DFT results

GaEt3 adsorbed on Ge(100)-(2×1), with one H on each dimer atom, coverage 0.78 per nm², intact by r2SCAN+rVV10 → shortest bond from adsorbate Ga to surface H 1.99 Å, largest change in Ga-C bond length on adsorption 0.015 Å
amorphous SiO2 capped with amorphous Al2O3, Al atom (bonded to 4 O at 1.72 to 1.88 Å; 3.9 Å from the defect's centre; 4.7 Å into the amorphous Al2O3 from the interface) at interstitial H (charge +1; 5.1 Å into the amorphous Al2O3 from the interface) in a stack by PBEsol ΔSCF on HSE06 geometries (remark: atoms' shifts narrowly missed their lab check; one small model of the interface; includes a wider rearrangement of the stack; the frozen core made Al's shifts 12% off in test molecules) → core-level Al 2p binding-energy shift (relative to the mean line inside the amorphous Al2O3 without the defect) 0.63 eV, initial-state part of the Al 2p shift (relative to the mean line inside the amorphous Al2O3 without the defect) 0.60 eV, final-state (screening) part of the Al 2p shift (relative to the mean line inside the amorphous Al2O3 without the defect) 0.03 eV